{"formula": "sodium lithium scandium antimonide (Na₂LiScSb₂)", "sg": "P4̄m2", "xc": "r2SCAN meta-GGA", "energy of formation [eV per atom]": -0.8}
{"formula": "antifluorite lithium telluride", "sg": "Fm3̄m", "xc": "HSE06 hybrid DFT", "theoretical least direct gap [eV]": 3.98}
{"formula": "Mn6FeGaSi2", "sg": "I4/m", "xc": "r2SCAN meta-GGA", "density [g/cm³]": 6.96, "cohesive energy [eV/atom]": 3.83, "states at Fermi level [per eV per atom]": 0.29}
{"formula": "ditantalum boride (Ta₂B)", "sg": "Cmcm", "xc": "DFT (PBE)", "net moment [μB per atom]": 0.0}
{"formula": "potassium thulium sulfide (KTmS₂)", "sg": "R3̄m", "xc": "HSE06 hybrid DFT", "remark": "4f moments left out", "net moment [μB per atom]": 0.0}
{"formula": "HSF", "sg": "I-4", "xc": "r2SCAN+D4", "theoretical band gap [eV]": 1.5}
{"formula": "Pt4Sb2Te2Cl", "sg": "P2/m", "xc": "r2SCAN meta-GGA", "density [g/cm³]": 8.93, "energy above competing phases [meV/atom]": 52, "cohesive energy [eV/atom]": 4.18, "states at Fermi level [per eV per atom]": 0.34}
{"formula": "ScSeBr", "sg": "P3m1", "xc": "r2SCAN+rVV10", "energy of formation [eV per atom]": -1.9}
{"formula": "rubidium cobalt bromide (RbCoBr₃)", "sg": "R3̄c", "case": "transition: Néel", "xc": "r2SCAN linear response, Monte Carlo", "Néel temperature by linear response [K]": 292, "lab value": "RbCoBr3 (P63/mmc): Néel temperature = 36 K"}
{"formula": "KCeHg₄ intermetallic", "sg": "F4̄3m", "xc": "DFT (PBE)", "net moment [μB per atom]": 0.0}
{"formula": "CdI2-type titanium dichloride", "sg": "P3̄m1", "xc": "r2SCAN+U+rVV10", "spin polarisation of a current along its best direction [%]": 0.0, "largest altermagnetic splitting [eV]": 0.00, "mean altermagnetic splitting [eV]": 0.000}
{"formula": "NaSiAsO₅", "sg": "P1", "xc": "r2SCAN meta-GGA", "density [g/cm³]": 4.18, "energy above competing phases [meV/atom]": 66, "cohesive energy [eV/atom]": 4.94}
{"formula": "lithium gold fluoride (Li₂AuF₆)", "sg": "P4₂/mnm", "xc": "r2SCAN meta-GGA", "remark": "the magnetic order is undecided", "largest atomic moment [μB]": 0.43, "magnetisation [T]": 0.11, "lead of parallel spins over the best other order [meV per magnetic atom]": 0.0}
{"formula": "LiBS3", "sg": "Aea2", "xc": "r2SCAN meta-GGA", "density [g/cm³]": 1.89, "energy above competing phases [meV/atom]": 70, "cohesive energy [eV/atom]": 4.01}
{"formula": "manganese iron antimonide (Mn₂FeSb₂)", "sg": "P3m1", "xc": "r2SCAN meta-GGA", "energy of formation [eV per atom]": 0.0}
{"formula": "TlTaO3", "sg": "R3m", "xc": "r2SCAN meta-GGA", "net moment [μB per atom]": 0.0}